Simulation summary

* CaLa2Zn3 (P4/mmm), Ag substituting for Zn (next to 4 Ca and 4 La), 1 in 12: r2SCAN+SOC DOS within ~0.4 eV of EF 0.760 states/eV per atom
* TaMoSe3Te (Cm): rVV10 DOS within ~0.4 eV of EF 0.399 states/eV per atom
* WTiO4 (I-4m2), F substituting for O (next to 2 Ti and 1 W), 25% F: r2SCAN-L DOS within ~0.4 eV of EF 0.323 states/eV per atom
* Pd13Cu3 (Amm2), Pt substituting for Pd (site 3 of 7), 1 in 26: N12 DOS within ~0.4 eV of EF 1.425 states/eV per atom
* TiV6Mo5 (Cmmm): HSE06 DOS within ~0.4 eV of EF 0.860 states/eV per atom
* ordered Fe2Ga0.5Al2.5 (P4/mmm), In substituting for Ga, 1 in 4: GAM DOS within ~0.4 eV of EF 1.034 states/eV per atom, spin polarisation in the vicinity of the Fermi level -53.51 %, maximum atom-resolved spin moment 1.970 Bohr magnetons
* D019 Co3Pt (P63/mmc): HSE03 (remark: doubtful: the run may have ended in a false, metastable or unconverged electronic or spin state) DOS within ~0.4 eV of EF 0.458 states/eV per atom, spin polarisation in the vicinity of the Fermi level -60.73 %, maximum atom-resolved spin moment 2.180 Bohr magnetons
* Co4AgSe8 (F-43m): HSE12 DOS within ~0.4 eV of EF 0.316 states/eV per atom
* Hf12Co3Pt (Fm-3): r2SCAN DOS within ~0.4 eV of EF 1.172 states/eV per atom
* AuAg3 (Pnma): r2SCAN DOS within ~0.4 eV of EF 0.240 states/eV per atom
* MnAl6 (Cmcm), Pd substituting for Mn, 1 in 6: PBEsol DOS within ~0.4 eV of EF 0.318 states/eV per atom
* Ru7Rh2Pt5 (P3m1): r2SCAN+rVV10 DOS within ~0.4 eV of EF 1.157 states/eV per atom
* Hf3ZrCo4 (R-3m), neutral Co vacancy (next to 5 Hf and 3 Zr), 32-atom cell: PBEsol DOS within ~0.4 eV of EF 0.982 states/eV per atom, spin polarisation in the vicinity of the Fermi level -0.38 %, total spin moment ms of the cell 6.39 Bohr magnetons, maximum atom-resolved spin moment 0.861 Bohr magnetons
* Ta4CoP (I422), Te substituting for P, 1 in 4: PBEsol DOS within ~0.4 eV of EF 0.659 states/eV per atom
* PdSn2 (Fm-3m): r2SCAN+rVV10 (remark: doubtful) DOS within ~0.4 eV of EF 0.330 states/eV per atom
* ordered CaIn0.5Ga0.5N (P4mm), neutral Ga vacancy, 24-atom cell: r2SCAN DOS within ~0.4 eV of EF 0.299 states/eV per atom
* Ti4Nb4Si5Ge3 (Pm): PBEsol DOS within ~0.4 eV of EF 0.550 states/eV per atom
* NbS (P-6m2), Se substituting for S, 12.5% Se: HSE06 (remark: doubtful: the cells may differ in a second way, such as a distortion that only some of them made, so their differences needn't come from the stated change) DOS within ~0.4 eV of EF 0.441 states/eV per atom
* Sc2Pd2Pb (P4/mbm), Al substituting for Pb, 1 in 6: r2SCAN DOS within ~0.4 eV of EF 0.531 states/eV per atom
* FePt3 (P4/mmm), Ni substituting for Pt (site 2 of 2), 1 in 24: r2SCAN DOS within ~0.4 eV of EF 0.699 states/eV per atom, spin polarisation in the vicinity of the Fermi level -1.38 %, maximum atom-resolved spin moment 3.630 Bohr magnetons
* Zr3Ti4As4 (Immm), Ge substituting for As (8-fold site), 25% Ge: BEEF-vdW DOS within ~0.4 eV of EF 0.763 states/eV per atom
* Mo5Cr3N8 (Pmm2): r2SCAN DOS within ~0.4 eV of EF 0.537 states/eV per atom
* A15 Nb3Ir, Mn substituting for Ir, 1 in 8: AM05 DOS within ~0.4 eV of EF 0.756 states/eV per atom
* Ta2NbMoTe8 (Imm2), P substituting for Te (site 4 of 4), 12.5% P: rVV10 (remark: doubtful: the cells may differ in a second way, such as a distortion that only some of them made, so their differences needn't come from the stated change) DOS within ~0.4 eV of EF 0.615 states/eV per atom